Task: estimate the r²SCAN result for a Ga atom (bonded to 4 O; to 5 O without the defect; 2.46 Å from the defect) at an O vacancy (charge +2; the missing O was bonded to 1 In, 2 Ga and 1 Zn; nearest metals In at 2.4 Å, Ga at 2.5 Å, Zn at 2.5 Å, Ga at 2.7 Å and Ga at 3.3 Å) in reduced-density amorphous InGaZnO4 (ρ = 5.53 g cm⁻³) (remark: not checked against measurements; a learned potential made the glass; without the cell's charged background, about 0.2 eV higher per unit of positive charge; with the core hole its sign may differ).
Answer: initial-state Ga 1s binding-energy shift (relative to its element's mean in the defect-free film) -0.38 eV and initial-state Ga 1s binding-energy shift (relative to the same atom without the defect) -0.30 eV